Simulation summary

According to GGA-PBEsol, the (103) surface of PrPd2As2 (I4/mmm) has an E_vac − EF of 4.0 eV.
According to r²SCAN, BaHg6Na(11-20) surface (P-6m2, No. 187) has an E_vac − EF of 3.3 eV.
According to r²SCAN, N2Ti3(01-15) surface (R-3c, No. 167) has an E_vac − EF of 3.2 eV.
According to r²SCAN, CuGeSiZr(113) surface (P4/nmm, No. 129) has an E_vac − EF of 4.1 eV.
At the r²SCAN level, CuPSiZr(112) surface (P4/nmm, No. 129) shows an E_vac − EF of 4.4 eV.
According to r²SCAN, Pm2Si2Y(301) surface (P4/mbm, No. 127) has an E_vac − EF of 3.2 eV.
At the r²SCAN level, BaGa6Ir(101) surface (P4/mmm, No. 123) shows an E_vac − EF of 3.0 eV.
At the r²SCAN level, CCr2Si2Tb(001) surface (P4/mmm, No. 123) shows an E_vac − EF of 2.8 eV.
At the GGA-PBEsol level, CNb2P(10-12) surface (P6_3/mmc, No. 194) shows an E_vac − EF of 3.6 eV.
At the r2SCAN+rVV10 level, BiCuOTe(101) surface (P4/nmm, No. 129) shows an E_vac − EF of 3.6 eV.
According to r²SCAN, Co3FeMn4(010) surface (Immm, No. 71) has an E_vac − EF of 4.5 eV.
According to r²SCAN, BaMg5Tl2(130) surface (Immm, No. 71) has an E_vac − EF of 3.4 eV.
According to r²SCAN, Ca3Hg2(001) surface (P4/mbm, No. 127) has an E_vac − EF of 2.6 eV.
According to r²SCAN, L10 AuCu(110) surface has an E_vac − EF of 4.9 eV.
According to r²SCAN, Ge2MnNi3(100) surface (P2_1/m, No. 11) has an E_vac − EF of 4.8 eV.
At the r²SCAN level, Pd2Si2Sr(102) surface (I4/mmm, No. 139) shows an E_vac − EF of 3.1 eV.
At the r²SCAN level, Cu4Si4Y3(114) surface (Immm, No. 71) shows an E_vac − EF of 3.9 eV.
According to r²SCAN, the (110) surface of ZrCuGeAs (P4/nmm) has an E_vac − EF of 4.2 eV.
At the r²SCAN level, the (112) surface of YCu2Si2 (I4/mmm) shows an E_vac − EF of 4.4 eV.
At the r²SCAN level, HfN5Y4(130) surface (I4, No. 79) shows an E_vac − EF of 1.7 eV.
At the r²SCAN level, AuCaIn(210) surface (Pnma, No. 62) shows an E_vac − EF of 3.5 eV.
At the r²SCAN level, Mo5Ti(310) surface (C2/m, No. 12) shows an E_vac − EF of 4.5 eV.
According to r²SCAN, the (221) surface of YNi4Si (Cmmm) (no spin) has an E_vac − EF of 4.0 eV.
At the r²SCAN level, Au3Pa(111) surface (Fm-3m, No. 225) shows an E_vac − EF of 4.5 eV.